Calculated properties

1. clean Ru(0001) surface, reaction Ru(EtCp)2 → C14H17Ru* + H* (by C-H scission; Ru(EtCp)2 = bis(ethylcyclopentadienyl)ruthenium) at a full inhibitor layer of CF3COOH (bound by CF3COOH → C2O2F3* + ½ H2; 6.3 per nm²), 1.57 nm² cell, gas at 10 Pa: transition-state theory on rev-vdW-DF2//r²SCAN+rVV10 (remark: not checked against measurements; from a constrained structure, not a true saddle; the final products' energy is unknown; the inhibitors move aside, over an unknown barrier; with estimated vibrations) log10 of the net rate per site in s⁻¹, ignoring competing reactions (150 °C) -47.2, log10 of the net rate per site in s⁻¹, ignoring competing reactions (250 °C) -38.5, log10 of the net rate per site in s⁻¹, ignoring competing reactions (350 °C) -32.5
2. a-SiO2 slab with 4.1 surface OH per nm², reaction O-[C3H9Si]* + HfCl4 → O-HfCl3* + [C3H9Si]Cl at a full inhibitor layer of (dimethylamino)trimethylsilane (bound by SiMe3(NMe2) + H* → SiC3H9* + C2H7N; 2.8 per nm²), less one molecule per cell,, 1.45 nm² cell, gas at 10 Pa: transition-state theory on r²SCAN+rVV10 (remark: not checked against measurements; one patch of a glass that a learned potential made; the slab has a lower form; with estimated vibrations) log10 of the net rate per site in s⁻¹, ignoring competing reactions (150 °C) -8.1, log10 of the net rate per site in s⁻¹, ignoring competing reactions (250 °C) -6.7, log10 of the net rate per site in s⁻¹, ignoring competing reactions (350 °C) -5.7
3. a-HfO2 slab with 6.7 surface OH per nm², reaction O-H* + HfCp(NMe2)3 → O-Hf(C5H5)(NMe2)2* + HNMe2 (HfCp(NMe2)3 = (cyclopentadienyl)tris(dimethylamido)hafnium) at a full inhibitor layer of hexanethiol (bound by HexSH + OH* → C6H13S* + H2O; 4.2 per nm²), 1.19 nm² cell, gas at 10 Pa: transition-state theory on rev-vdW-DF2//r²SCAN+rVV10 (remark: not checked against measurements; from a constrained structure, not a true saddle; one patch of a glass that a learned potential made; the final products' energy is unknown; with estimated vibrations) log10 of the net rate per site in s⁻¹, ignoring competing reactions (150 °C) -66.7, log10 of the net rate per site in s⁻¹, ignoring competing reactions (250 °C) -55.3, log10 of the net rate per site in s⁻¹, ignoring competing reactions (350 °C) -47.6
4. clean W(110) surface, reaction Hf(MeCp)2Me2 → C14H19Hf* + H* (by C-H scission; Hf(MeCp)2Me2 = dimethylbis(methylcyclopentadienyl)hafnium) at a full inhibitor layer of aniline (bound by aniline → C6H6N* + ½ H2; 2.0 per nm²), 1.48 nm² cell, gas at 10 Pa: transition-state theory on optB88-vdW//r²SCAN+rVV10 (remark: not checked against measurements; an unconfirmed saddle; assumes that the H is carried off; with estimated vibrations) log10 of the net rate per site in s⁻¹, ignoring competing reactions (150 °C) 0.9, log10 of the net rate per site in s⁻¹, ignoring competing reactions (250 °C) 0.1, log10 of the net rate per site in s⁻¹, ignoring competing reactions (350 °C) -0.4
5. bare TiN(100) surface, reaction AlMe3 → C3H8Al* + H* (by C-H scission, with the H going to the surface's N; AlMe3 = trimethylaluminium), 1.16 nm² cell, gas at 10 Pa: transition-state theory on r²SCAN+rVV10 (remark: this method missed its lab check on sticking probabilities; the product can fall back, so it assumes a further step that takes 1 s; the product is barely a minimum; with estimated vibrations) log10 of the net rate per site in s⁻¹, ignoring competing reactions (150 °C) -16.9, log10 of the net rate per site in s⁻¹, ignoring competing reactions (250 °C) -13.8, log10 of the net rate per site in s⁻¹, ignoring competing reactions (350 °C) -11.6, log10 of the net rate per site in s⁻¹, ignoring competing reactions (450 °C) -10.8
6. β-Si3N4(0001) with 6.0 OH/nm² and 6.0 NH/nm², reaction O-H* + MoO2(acac)2 → O-MoO(OH)(acac)2* (MoO2(acac)2 = bis(acetylacetonato)dioxomolybdenum), 1.50 nm² cell, gas at 10 Pa: transition-state theory on rev-vdW-DF2//r²SCAN+rVV10 (remark: this method missed its lab check on sticking probabilities; a higher saddle may lie on the way; an unconfirmed saddle; from a constrained structure, not a true saddle; the product can fall back, so it assumes a further step that takes 1 s; the slab has a lower form; with estimated vibrations) log10 of the net rate per site in s⁻¹, ignoring competing reactions (150 °C) -10.5, log10 of the net rate per site in s⁻¹, ignoring competing reactions (250 °C) -11.6, log10 of the net rate per site in s⁻¹, ignoring competing reactions (350 °C) -12.3, log10 of the net rate per site in s⁻¹, ignoring competing reactions (450 °C) -12.8
7. a-Al2O3 slab with 7.2 surface OH per nm², reaction [C5H7O2]* + Mo(MeCp)(CO)2(NO) → [C5H7O2]Mo(MeCp)(CO)(NO)* + CO (Mo(MeCp)(CO)2(NO) = dicarbonyl(methylcyclopentadienyl)(nitrosyl)molybdenum) at a full inhibitor layer of acetylacetone (enol) (bound by Hacac + OH* → C5H7O2* + H2O; 3.6 per nm²), 1.11 nm² cell, gas at 10 Pa: transition-state theory on optB88-vdW//r²SCAN+rVV10 (remark: not checked against measurements; an unconfirmed saddle; one patch of a glass that a learned potential made; the slab has a lower form; with estimated vibrations) log10 of the net rate per site in s⁻¹, ignoring competing reactions (150 °C) -12.4, log10 of the net rate per site in s⁻¹, ignoring competing reactions (250 °C) -10.6, log10 of the net rate per site in s⁻¹, ignoring competing reactions (350 °C) -9.3
8. clean Cu(111) surface, reaction AlMe2(OiPr) → AlMe(OiPr)* + Me* (AlMe2(OiPr) = isopropoxodimethylaluminium) at a full inhibitor layer of acetic acid (bound by AcOH → C2H3O2* + ½ H2; 6.7 per nm²), 1.48 nm² cell, gas at 10 Pa: transition-state theory on optB88-vdW//r²SCAN+rVV10 (remark: not checked against measurements; a higher saddle may lie on the way; an unconfirmed saddle; the inhibitors move aside, over an unknown barrier; with estimated vibrations) log10 of the net rate per site in s⁻¹, ignoring competing reactions (150 °C) -8.0, log10 of the net rate per site in s⁻¹, ignoring competing reactions (250 °C) -6.8, log10 of the net rate per site in s⁻¹, ignoring competing reactions (350 °C) -6.0
9. hydroxylated m-ZrO2(-111), bridging OH coverage 4.5 nm⁻², reaction RuCpEt(CO)2 → Ru(C5H5)Et(CO)* + CO (RuCpEt(CO)2 = dicarbonyl(cyclopentadienyl)(ethyl)ruthenium), 1.33 nm² cell, gas at 10 Pa: transition-state theory on optB88-vdW//r²SCAN+rVV10 (remark: r2SCAN+rVV10 missed its lab check on sticking probabilities; with estimated vibrations) log10 of the net rate per site in s⁻¹, ignoring competing reactions (150 °C) -12.3, log10 of the net rate per site in s⁻¹, ignoring competing reactions (250 °C) -10.2, log10 of the net rate per site in s⁻¹, ignoring competing reactions (350 °C) -8.7, log10 of the net rate per site in s⁻¹, ignoring competing reactions (450 °C) -7.7
10. clean Mo(110) surface, reaction Mo-[C3H7Si]* + MoCl5 → Mo-MoCl4* + [C3H7Si]Cl at a full inhibitor layer of trichloro(propyl)silane (bound by Si(nPr)Cl3 → SiC3H7* + 3 Cl*; 2.0 per nm²), 1.54 nm² cell, gas at 10 Pa: transition-state theory on optB88-vdW//r²SCAN+rVV10 (remark: not checked against measurements; a higher saddle may lie on the way; from a constrained structure, not a true saddle; other bonds change too; the product can fall back, so it assumes a further step that takes 1 s; with estimated vibrations) log10 of the net rate per site in s⁻¹, ignoring competing reactions (250 °C) -0.8, log10 of the net rate per site in s⁻¹, ignoring competing reactions (400 °C) 1.1, log10 of the net rate per site in s⁻¹, ignoring competing reactions (550 °C) 0.8